transition-state theory on optB88-vdW//r2SCAN+rVV10 predicts that the reaction [C4H9S]* + GaCl3 → Cl* + [C4H9S]GaCl2 at a full inhibitor layer of butanethiol (bound by BuSH → C4H9S* + ½ H2; 5.6 per nm²) on bare TiN(100) surface (lateral cell area 1.78 nm², under 10 Pa of gas) (remark: not checked against measurements; from a constrained structure, not a true saddle; in the adsorbed product the ligand only bridges to the surface; other bonds change too; the reference layer relaxed to a lower form; the top may be a constrained point on the way into the layer; with estimated vibrations) has a log10 of the reverse rate constant in s⁻¹ (250 °C) of -0.2.